compound	system	theory	remark	¹⁷O quadrupole coupling C_Q (eQV_zz/h) [MHz]
amorphous InGaZnO4 generated with a cooling rate of 270 K/ps	O atom (bonded to 1 In, 1 Ga and 2 Zn; 2.73 Å from the defect) at interstitial H (charge -1; as a hydroxyl; nearest metals Zn at 2.3 Å, In at 2.5 Å, In at 2.6 Å, In at 2.7 Å and In at 2.9 Å)	HSE06 on r²SCAN geometries	such values missed their lab check; a learned potential made the glass; metals trap two of the electrons, and in HSE06 such forms are almost never as stable as charge +1	-4.39